Simulation summary

Within DD-RSH-CAM with r2SCAN's spin-orbit coupling, Cs6Pb5InBr18 (space group P1) is found to have a computed bandgap energy of 3.12 eV.